First-principles data

formula  case  theory  remark  Al 2p3/2 binding energy (referenced to the Fermi level, calibrated to one measured line) [eV]
bare (100) face of TiN  Al atom (bonded to C and 2 Cl, and to N of the surface) of intact adsorbed AlMeCl2, coverage 0.86 per nm²  PBEsol ΔSCF on r²SCAN+rVV10 geometries  its lab check passed, but had no case like this; its calibration, in a metal, may not carry over  74.45